With DFT-LDA, we obtain for an Ag4O4W(001) slab (I4/mmm) (thickness t = 9.7 Å) a specific surface energy of 0.4 J m⁻².